First-principles data

DFT-r2SCAN run on SbSc2(110) surface in P4/nmm, terminated by half a layer of Sc, with ScSb beneath finished: local moment on the scandium atoms nearest the surface = 0.65 μB
DFT-r2SCAN run on Ca2Ir3Mn(10-11) surface in R-3m, terminated by half a layer of Ir, with Ca beneath finished: local moment on the manganese atoms nearest the surface = 3.69 μB
r2SCAN+rVV10 run on C24H32CuN4O6(011) surface in P-1, terminated by H (out of 3 H), with 2 H (out of 3 H) and 2 H beneath finished: local moment on the copper atoms nearest the surface = 0.66 μB
DFT-r2SCAN run on FeGaHfRh(110) surface in F-43m, FeGaHfRh-terminated, with FeGaHfRh beneath finished: local moment on the iron atoms nearest the surface = 2.64 μB
r2SCAN+U run on BBiCo2O10P2(010) surface in P21/m, terminated by half a layer of O, with half a layer of O, P, Co, O, O, BiBO2, O, O, Co, P and 2 O beneath finished: local moment on the cobalt atoms nearest the surface = 2.52 μB
r2SCAN+U run on Y2Co(SO4)2(TeO3)2 in P-1, (001) surface, ending in half a plane of Co over O finished: local moment on the cobalt atoms nearest the surface = 2.40 μB
DFT-r2SCAN run on GdSn4Ti6(01-12) surface in R-3m, Sn-terminated, with 2 Ti beneath finished: local moment on the titanium atoms nearest the surface = 1.27 μB, local moment on the gadolinium atoms nearest the surface = 7.10 μB
DFT-r2SCAN run on CrRh2Te4(20-1) surface in C2/m, Te-terminated, with Rh beneath finished: local moment on the chromium atoms nearest the surface = 3.44 μB
DFT-r2SCAN run on Heusler Co2NbSn(100) surface, terminated by half a layer of Co, with NbSn beneath finished: local moment on the cobalt atoms nearest the surface = 1.33 μB
DFT-r2SCAN run on Al3Gd(0001) surface in R-3m, Gd-terminated, with 3 Al beneath finished: local moment on the gadolinium atoms nearest the surface = 7.23 μB
r2SCAN+U run on LaO8P2V(101) surface in C2, terminated by 4 O, with P beneath finished: local moment on the vanadium atoms nearest the surface = 1.50 μB
DFT-r2SCAN run on CoNi4 in R-3m, (10-11) surface, ending in Ni over Ni and Co finished: local moment on the nickel atoms nearest the surface = 0.86 μB, local moment on the cobalt atoms nearest the surface = 2.05 μB
DFT-r2SCAN run on Fe3Si(110) surface in Fm-3m, Fe3Si-terminated, with Fe3Si beneath finished: local moment on the iron atoms nearest the surface = 2.77 μB
r2SCAN+U run on Co2O10P3(10-1) surface in P-1, O-terminated, with O, P, O and Co beneath finished: local moment on the cobalt atoms nearest the surface = 2.74 μB
r2SCAN+U run on Ba2FeO6Ta(111) surface in Fm-3m, terminated by half a layer of Fe, with BaO3 beneath finished: local moment on the iron atoms nearest the surface = 3.46 μB
r2SCAN+rVV10 run on C9H4FeN2O4 in P21/c, (001) surface, ending in H (out of CH2) over N (out of CN), C (out of CH), H (out of CH), C (out of CN), N, CH (out of CH2) and C finished: local moment on the iron atoms nearest the surface = 3.31 μB
DFT-r2SCAN run on LaMnOSb(101) surface in P4/nmm, La-terminated, with MnO beneath finished: local moment on the manganese atoms nearest the surface = 4.17 μB
r2SCAN+rVV10 run on MnS6Te2(100) surface in C2/m, S-terminated, with Te beneath finished: local moment on the manganese atoms nearest the surface = 2.90 μB
DFT-r2SCAN run on Ba2IrO6Sr(20-1) surface in C2/m, terminated by half a layer of Sr, with BaO2 beneath finished: local moment on the iridium atoms nearest the surface = 1.09 μB
r2SCAN+U run on MgZnCoF6 in P-31c, (11-20) surface, ending in 3 F over MgZnCo finished: local moment on the cobalt atoms nearest the surface = 2.58 μB
DFT-r2SCAN run on Ti(001) surface in Fmmm, Ti-terminated, with Ti beneath finished: local moment on the titanium atoms nearest the surface = 1.09 μB
r2SCAN+U run on Ca2GaMoO6(001) surface in P21/c, terminated by half a layer of Ca2O2, with 2 O beneath finished: local moment on the molybdenum atoms nearest the surface = 0.47 μB
r2SCAN+U run on Mn3O12P3Sr(011) surface in Imma, terminated by half a layer of MnO4, with 2 Mn beneath finished: local moment on the manganese atoms nearest the surface = 3.95 μB
DFT-r2SCAN run on S4V3(110) surface in C2/m, S-terminated, with V, S, V, S and V beneath finished: local moment on the vanadium atoms nearest the surface = 1.60 μB
DFT-r2SCAN run on Ni4Pt in I4/m, (121) surface, ending in Ni4Pt over Ni4Pt finished: local moment on the nickel atoms nearest the surface = 0.92 μB, local moment on the platinum atoms nearest the surface = 0.34 μB
DFT-r2SCAN run on Cu3Au-type TiZn3(111) surface, TiZn3-terminated, with TiZn3 beneath finished: local moment on the titanium atoms nearest the surface = 1.33 μB
DFT-r2SCAN run on Ba3O7Ru2(101) surface in I4/mmm, terminated by half a layer of Ba, with O, Ba and O beneath finished: local moment on the ruthenium atoms nearest the surface = 1.73 μB
r2SCAN+U+rVV10 run on Mn(H2PO4)2·2H2O in P21/c, (100) surface, ending in 2 H (out of H2O) over half a plane of O, H, O (out of H2O) and HO2 finished: local moment on the manganese atoms nearest the surface = 4.28 μB
DFT-r2SCAN run on FeGa5(110) surface in I4/mcm, terminated by half a layer of Ga, with Ga beneath finished: local moment on the iron atoms nearest the surface = 2.05 μB
r2SCAN+U run on calcite-type BFeO3(01-12) surface in R-3c, terminated by half a layer of BO, with O beneath finished: local moment on the iron atoms nearest the surface = 3.90 μB
r2SCAN+U run on pseudobrookite Fe2O5Ti(001) surface, Fe-terminated, with O beneath finished: local moment on the iron atoms nearest the surface = 3.69 μB
r2SCAN+U run on O5Ti3(20-1) surface in C2/m, O-terminated, with Ti2O2 beneath finished: local moment on the titanium atoms nearest the surface = 0.59 μB